Calculated properties

HSE06 run on Zn on Hf's site near the interface of amorphous HfO2 on amorphous InGa3Zn2O8, 1.3 Å into the amorphous HfO2 from interface 2, at a site bonded to 6 O (remark: one site in one model; a metastable level; involves a charge at which the stack's own anions bond to each other; not converged with the cell's size; a broken-symmetry spin state; this method missed its lab check) finished: ε(+2/+1) − E_VBM, a-InGa3Zn2O8 = 2.64 eV, depth of the (+2/+1) defect level below the conduction band edge of amorphous InGa3Zn2O8 = 0.22 eV, ε(+2/+1) − E_VBM, a-HfO2 = 2.56 eV, depth of the (+2/+1) defect level below the conduction band edge of amorphous HfO2 = 2.99 eV
HSE06 run on defect complex of an oxygen vacancy and an added nitrogen atom near the a-Al2O3/a-InGa3Zn2O8 heterointerface, distance from interface 1 into the amorphous Al2O3: 1.2 Å (remark: one site in one model; the passivant doesn't stay bonded at the defect; includes a wider rearrangement of the stack; an unsure charge correction; this method missed its lab check) finished: ε(+5/+4) − E_VBM, a-InGa3Zn2O8 = 1.15 eV, ε(+4/+1) − E_VBM, a-InGa3Zn2O8 = 1.50 eV